Calculated properties

rev-vdW-DF2 run on ZrI adsorbed on Al-terminated D023-ZrAl3(110) finished: shortest interfacial Zr–Al bond, adsorbate Zr to surface Al = 2.75 angstrom, internal Zr-I bond length of the adsorbate = 2.73 angstrom